Simulation summary

Calculations on the removal of one chlorine atom from an isolated MoF3Cl molecule to leave MoF3 with B2GP-PLYP-D3(BJ)//ωB97X-D3(BJ) (remark: not checked against measurements) yield a bond dissociation energy at 0 K of 3.30 eV.
Calculations on the reaction (Cp)* → cyclo[CCHCHCHCH]* + H* on Co(0001) with harmonic transition-state theory on rev-vdW-DF2 (remark: this method missed its lab check on barriers) yield a log10 of the forward rate constant in s⁻¹ (200 °C) of 3.0, a log10 of the forward rate constant in s⁻¹ (300 °C) of 4.9, a log10 of the forward rate constant in s⁻¹ (400 °C) of 6.2 and a log10 of the backward rate constant in s⁻¹ (300 °C, per site at unit coverages) of 9.3.
With ωB97M-V//ωB97X-D3(BJ), we obtain for the addition channel of the gas-phase MoO2F2 + CH3OH reaction leading to MoO(CH3O)(OH)F2 (remark: not checked against measurements) an activation enthalpy at 298 K (from separated reactants, singlet path) of 45.6 kJ/mol.
With RPBE//r2SCAN+rVV10, we obtain for the reaction H2O(g) → OH* + H* (dissociative adsorption) at two neighbouring atoms of a step's edge (bare Si and bare Si) on otherwise H-saturated Si(001)(2×1) containing SB steps without rebonding (4.73 nm² cell) (remark: r2SCAN+rVV10 missed its lab check on barriers; a lower path may exist; a spin crossing wasn't calculated) an activation barrier (from the adsorbed state) of 0.09 eV, a transition-state energy (relative to the separated reactants) of -0.38 eV and a reverse barrier of 2.01 eV.
Calculations on the anatase polymorph of TiO2 with 2 In and 2 Ta incorporated substitutionally at Ti sites for every 8 formula units (lowest arrangement found, stress-free, space group P-1, the ideal anatase cell's axes a ≤ b) with DFT-LDA (remark: the same calculation in r2SCAN+rVV10 missed its lab check) yield a soft-mode frequency along a of 110 cm-1, a soft-mode frequency along b of 44 cm-1, a soft-mode frequency along c of 351 cm-1, a soft-mode share of the ionic permittivity along a of 0.60, a soft-mode share of the ionic permittivity along b of 0.26 and a soft-mode share of the ionic permittivity along c of 0.15.
With ωB97M-V/SMD//B3LYP-D4, we obtain for the sixth transition state in the aqueous cleavage of the Si-N bond of Si(NHSiH3)2F-NHSiH3 (a cluster model of silicon nitride) by water (helped by H2SO4) (3 further explicit waters, etchant at 1 mol/L, its parts already together, associative path; at this point: Si-N breaks) a Si-N Wiberg bond order (bond to the leaving group) of 0.15, an intrinsic atomic orbital charge on the central Si of 1.88 e and an intrinsic atomic orbital charge on the leaving N of -1.00 e.
With ωB97X-D3(BJ), we obtain for the gas-phase reaction Ru(tmm)(CO)2 + Si(NH2)(OSiH3)3 → RuH(NHSi(OSiH3)3)(tmm)(CO)2 (second reactant: a molecular model of an amino group on oxide; surface modeled: silicon oxynitride; tmm: trimethylenemethane) an activation entropy at 298 K and 1 bar (from separated reactants, singlet path) of -206.4 J/(mol K) and a zero-point contribution to the activation enthalpy (from separated reactants, singlet path) of -6.7 kJ/mol.
With r2SCAN + defect scattering theory, we obtain for off-center H on Mo's site in Mo3Al in Pm-3n (remark: not checked against measurements) a residual resistivity in the dilute limit of 45.6 μΩ cm per at.%.
Calculations on niobium-doped SnO2 (space group P42/mnm) with 4.17% of the tin substituted (1.1×10²¹ dopant atoms/cm³) (periodic array of neutral dopants, at the undoped r2SCAN lattice, no spin-orbit coupling) with LAK on r2SCAN geometries (remark: not checked against measurements; dopant states pin the Fermi level, so the carrier count is an estimate) yield a magnetic moment per dopant of 0.88 μB, a magnetic moment on Nb of 0.67 μB and a magnetic moment on Nb's neighbors of -0.04 μB.
With r2SCAN+rVV10, we obtain for a polar o-phase (Pca21) HfO2 (011) film with 8 layers of metal ions and vacuum on both sides (polar axis c, with 3 H2O taken up on each face per 37 Å² cell) (remark: not checked against measurements) a mean bond length of OH bound to 3 cations (at the polarization's positive face) of 2.25 Å, a mean Bader charge of OH bound to 3 cations (at the polarization's positive face) of -0.68 e, a mean bond length of H2O bound to 1 cation (at the polarization's positive face) of 2.25 Å and a mean Bader charge of H2O bound to 1 cation (at the polarization's positive face) of 0.00 e.
With a mean-field microkinetic model on rev-vdW-DF2 (worse than guessing on published processes), we obtain for thermal atomic layer deposition of NiSi2 from sequential pulses of Ni(Me-amd)2, Si2Cl6 and H2 on the Si-terminated NiSi2(111) surface (doses: 10 Pa for 2 s then 100 Pa for 10 s then 100 Pa for 10 s, with 5 s purges, Me-amd: N,N'-dimethylacetamidinate) (remark: this model missed its lab check; growth from the precursor alone may be false; the precursor already loosens a ligand as it lands; the model has no sink for the precursor's carbon, so any that stays limits growth; saturation is unsure, as dense layers rebuild the surface; no growth of NiSi2, with solid Si3N4 favoured; that may be false, as this functional puts deposition too far uphill; not yet steady) a net Ni growth per cycle (100 °C) of 0.013 atoms/nm² and a net Si growth per cycle (100 °C) of 0.00 atoms/nm².
Calculations on an O atom (bonded to 1 In and 2 Ga; 2.51 Å from the defect) at an O vacancy holding one H (charge +1; as H on metal; the missing O was bonded to 1 In, 1 Ga and 1 Zn; nearest metals Ga at 1.8 Å, In at 2.1 Å, Zn at 2.5 Å, Ga at 2.8 Å and Zn at 3.4 Å) in amorphous In-Ga-Zn-O (In:Ga:Zn = 1:2:1) with HSE06 on r2SCAN geometries (remark: such values missed their lab check; a learned potential made the glass) yield a quadrupole coupling C_Q of ¹⁷O of 4.53 MHz.
Calculations on the reaction B-O + H2 → B-H + H-O of one molecule with one B-O bond in BPSG oxide with atomic ratios B/Si = 3/14 and P/Si = 2/14 (simulation cell Si28B6P4O75) (at one 1.35 Å bond picked for a low transition state, with the attacked B bonded to 3 O, and the leaving O to 1 B and 1 Si at an angle of 134° to the bond) with transition-state theory on r2SCAN+rVV10 (remark: not checked against measurements; the glass is a bond-switching model; the highest of 2 saddles; the attacked bond doesn't fully break; no tunnelling or back reaction) yield a log10 of the prefactor in s⁻¹ (including the zero-point term, 25 °C) of 12.8, a log10 of the rate constant in s⁻¹ (once the molecule is beside the bond, 400 °C) of 7.0, a log10 of the rate per bond in s⁻¹ (in equilibrium with the gas at 1 bar, 400 °C) of -0.6, a log10 of the prefactor in s⁻¹ (including the zero-point term, 400 °C) of 12.4, a log10 of the rate constant in s⁻¹ (once the molecule is beside the bond, 900 °C) of 9.1 and a log10 of the rate per bond in s⁻¹ (in equilibrium with the gas at 1 bar, 900 °C) of 2.3.
With r2SCAN ΔSCF on HSE06 geometries, we obtain for an O atom (bonded to 1 Si at 1.60 Å and 1 Al at 1.71 Å with an angle of 119°; 3.6 Å from the defect's centre; 1.1 Å into the amorphous SiO2 from the interface) at interstitial H (charge -1; 1.5 Å into the amorphous Al2O3 from the interface) in a stack of amorphous Al2O3/amorphous SiO2 heterostructure (remark: atoms' shifts narrowly missed their lab check; one small model of the interface; includes this model's interface dipole) a core-level O 1s binding-energy shift (relative to the mean line inside the amorphous Al2O3 without the defect) of -0.67 eV.
Calculations on aqueous Si–N cleavage of the Si(NHSiH3)2F-NHSiH3 cluster model of SiN_x with water as the reactant and H3PO4 as the promoter (3 further explicit waters, etchant at 1 mol/L, associative path) with LC-ωPBE-D3(BJ)/SMD//B3LYP-D4 (remark: this method missed its lab check) yield a Gibbs energy of the fourth transition state relative to the separated reactants (Si-O forms, 25 °C) of 23.4 kJ/mol, a Gibbs energy of the fourth intermediate relative to the separated reactants (adduct, 25 °C) of 0.7 kJ/mol, a Gibbs energy of the fifth transition state relative to the separated reactants (H transfer, 25 °C) of 0.0 kJ/mol, a Gibbs energy of the fifth intermediate relative to the separated reactants (adduct, 25 °C) of -13.1 kJ/mol, a Gibbs energy of the sixth transition state relative to the separated reactants (Si-O breaks and H transfer, 25 °C) of 31.5 kJ/mol and a Gibbs energy of the sixth intermediate relative to the separated reactants (adduct, 25 °C) of 6.4 kJ/mol.
Calculations on an O atom (bonded to 2 In and 1 Ga at 1.87 to 2.07 Å) in amorphous In-Ga-Zn-O (In:Ga:Zn = 1:3:2) (defect-free, quenched sample 7) with HSE06 on r2SCAN geometries (remark: such values missed their lab check; a learned potential made the glass) yield a quadrupole coupling C_Q of ¹⁷O of 5.57 MHz.